Mo2Se5Ta2Te3 (space group P3m1, #156) / mBEEF / density of states N(E) averaged over approximately EF ± 0.4 eV: 0.277 states/eV per atom / spin polarisation in the vicinity of the Fermi level: -3.69 % / maximum spin magnetic moment on a single atom: 0.502 μB
BaLuNiO5Yb (space group Imm2, #44) / hybrid DFT (HSE06) (remark: 4f levels left out) / calculated bandgap: 3.36 eV
Au2Cu3, thin (001)-oriented layer, film thickness ~15 Å / DFT-LDA / density of states N(E) averaged over approximately EF ± 0.2 eV: 0.284 states/eV per atom
IrRhY2 (space group P4/mmm, #123), neutral Y(Ir) center, vs. pure elements, 32 atoms/cell / MACE-MPA-0 (machine-learned potential) / defect formation enthalpy ΔHf: 2.62 eV